With DFT (PBEsol), we obtain for intermetallic Fe$_{7}$GaAl$_{4}$ (No. 164) an average current spin polarisation with electron–phonon scattering alone of 76 %, a largest phonon-limited transport spin polarisation along any direction of 83 %, a magnitude of the mean phonon-limited current spin polarization of 76 % and a phonon contribution to the resistivity at room temperature along the best-conducting axis of 19.11 uOhm cm. With DFT (PBEsol), we obtain for intermetallic FeNi$_{2}$Pt (No. 63) an average current spin polarisation with electron–phonon scattering alone of 93 %, a largest phonon-limited transport spin polarisation along any direction of 95 %, a magnitude of the mean phonon-limited current spin polarization of 93 % and a phonon contribution to the resistivity at room temperature along the best-conducting axis of 3.63 uOhm cm. With DFT (PBEsol), we obtain for B-phase VO$_{2}$ an average current spin polarisation with electron–phonon scattering alone of 100 %, a largest phonon-limited transport spin polarisation along any direction of 100 %, a magnitude of the mean phonon-limited current spin polarization of 100 % and a phonon contribution to the resistivity at room temperature along the best-conducting axis of 131.51 uOhm cm. With DFT (PBEsol), we obtain for intermetallic Gd$_{2}$Fe$_{3}$Ni$_{7}$ (No. 12) an average current spin polarisation with electron–phonon scattering alone of -81 %, a largest phonon-limited transport spin polarisation along any direction of 86 %, a magnitude of the mean phonon-limited current spin polarization of 81 % and a phonon contribution to the resistivity at room temperature along the best-conducting axis of 17.09 uOhm cm. Calculations on intermetallic MnFeNi$_{6}$ (No. 187) with DFT (PBEsol) yield an average current spin polarisation with electron–phonon scattering alone of 80 %, a largest phonon-limited transport spin polarisation along any direction of 85 %, a magnitude of the mean phonon-limited current spin polarization of 80 % and a phonon contribution to the resistivity at room temperature along the best-conducting axis of 5.14 uOhm cm. Calculations on intermetallic Fe$_{5}$Co$_{4}$Al (No. 160) with DFT (PBEsol) yield an average current spin polarisation with electron–phonon scattering alone of 88 %, a largest phonon-limited transport spin polarisation along any direction of 90 %, a magnitude of the mean phonon-limited current spin polarization of 88 % and a phonon contribution to the resistivity at room temperature along the best-conducting axis of 4.91 uOhm cm. Calculations on intermetallic Ni$_{3}$Pd$_{4}$ (No. 12) with DFT (PBEsol) yield an average current spin polarisation with electron–phonon scattering alone of 76 %, a largest phonon-limited transport spin polarisation along any direction of 78 %, a magnitude of the mean phonon-limited current spin polarization of 76 % and a phonon contribution to the resistivity at room temperature along the best-conducting axis of 2.99 uOhm cm. With DFT (PBEsol), we obtain for cubic perovskite BaFeO$_{3}$ an average current spin polarisation with electron–phonon scattering alone of 5 %, a largest phonon-limited transport spin polarisation along any direction of 5 %, a magnitude of the mean phonon-limited current spin polarization of 5 % and a phonon contribution to the resistivity at room temperature along the best-conducting axis of 84.36 uOhm cm. Calculations on intermetallic MnPt$_{5}$ (No. 65) with DFT (PBEsol) yield an average current spin polarisation with electron–phonon scattering alone of 33 %, a largest phonon-limited transport spin polarisation along any direction of 47 %, a magnitude of the mean phonon-limited current spin polarization of 33 % and a phonon contribution to the resistivity at room temperature along the best-conducting axis of 9.48 uOhm cm. Calculations on fcc Fe$_{23}$B$_{6}$ with DFT (PBEsol) yield an average current spin polarisation with electron–phonon scattering alone of 61 %, a largest phonon-limited transport spin polarisation along any direction of 61 %, a magnitude of the mean phonon-limited current spin polarization of 61 % and a phonon contribution to the resistivity at room temperature along the best-conducting axis of 105.29 uOhm cm. With DFT (PBEsol), we obtain for intermetallic Fe$_{5}$Sn (No. 164) an average current spin polarisation with electron–phonon scattering alone of 73 %, a largest phonon-limited transport spin polarisation along any direction of 73 %, a magnitude of the mean phonon-limited current spin polarization of 73 % and a phonon contribution to the resistivity at room temperature along the best-conducting axis of 11.34 uOhm cm. With DFT (PBEsol), we obtain for intermetallic Fe$_{8}$Al (No. 139) an average current spin polarisation with electron–phonon scattering alone of 60 %, a largest phonon-limited transport spin polarisation along any direction of 62 %, a magnitude of the mean phonon-limited current spin polarization of 60 % and a phonon contribution to the resistivity at room temperature along the best-conducting axis of 17.46 uOhm cm. With DFT (PBEsol), we obtain for intermetallic Fe$_{11}$Co$_{5}$ (No. 123) an average current spin polarisation with electron–phonon scattering alone of 84 %, a largest phonon-limited transport spin polarisation along any direction of 85 %, a magnitude of the mean phonon-limited current spin polarization of 84 % and a phonon contribution to the resistivity at room temperature along the best-conducting axis of 3.57 uOhm cm. With DFT (PBEsol), we obtain for the lanthanum manganese copper phosphide La$_{2}$Mn$_{3}$Cu$_{9}$P$_{7}$ (No. 174) an average current spin polarisation with electron–phonon scattering alone of 20 %, a largest phonon-limited transport spin polarisation along any direction of 46 %, a magnitude of the mean phonon-limited current spin polarization of 20 % and a phonon contribution to the resistivity at room temperature along the best-conducting axis of 141.38 uOhm cm. With DFT (PBEsol), we obtain for MnCo3 (P4/mmm) an average current spin polarisation with electron–phonon scattering alone of 79 %, a largest phonon-limited transport spin polarisation along any direction of 79 %, a magnitude of the mean phonon-limited current spin polarization of 79 % and a phonon contribution to the resistivity at room temperature along the best-conducting axis of 8.31 uOhm cm. With DFT (PBEsol), we obtain for Co13Ga3 (Amm2) an average current spin polarisation with electron–phonon scattering alone of 92 %, a largest phonon-limited transport spin polarisation along any direction of 93 %, a magnitude of the mean phonon-limited current spin polarization of 92 % and a phonon contribution to the resistivity at room temperature along the best-conducting axis of 8.20 uOhm cm.